Computed values

compound; case; functional; maximum Cl-Ti-N angle [degrees]
gaseous TiCl3(NH2); name: amidotrichlorotitanium; ωB97X-D3(BJ); 109